Calculated properties

Formula & Case & Theory & Remark & Stable charge state throughout the Si band gap [e] \\
\hline
interstitial oxygen near the interface between SiO2 and Si(111) & 2.8 Å into the Si from interface 1, bonded to 2 Si at charge 0 & HSE & one site in one model; shallow levels aren't counted & 0.00 \\